| Compound | Symmetry | Case | Functional | VBM depth below vacuum [eV] |
|---|---|---|---|---|
| MgSeO<sub>3</sub> (magnesium selenite) | Pnma | (100) surface plane, 11.8 Å thick | PBEsol | 6.73 |
| MgPb<sub>3</sub>S<sub>4</sub>(10-10) surface | R-3m | 3.5 Å thick | HSE06 | 4.85 |
| ordered Mg<sub>0.5</sub>Hg<sub>0.5</sub>Te(110) surface | I-42d | 13.7 Å thick | r2SCAN+D3(BJ) | 5.60 |
| CsHSe(100) surface | P2<sub>1</sub>/m | 9.5 Å thick | LDA | 4.18 |
| Ca<sub>2</sub>HfO<sub>4</sub>(100) surface | Pbam | 8.5 Å thick | vdW-DF-C09 | 5.46 |
| KAsF<sub>6</sub> (potassium hexafluoroarsenate) | C2/m | (010) surface plane, 11.5 Å thick | PBEsol | 9.50 |
| ZrSe<sub>2</sub>Cl<sub>2</sub> | C2/m | atomically thin sheet, 2L | rev-vdW-DF2 | 5.96 |
| Sr2CuO2Br | R-3m | (11-20) surface, 8.0 Å film | r2SCAN+SOC | 3.34 |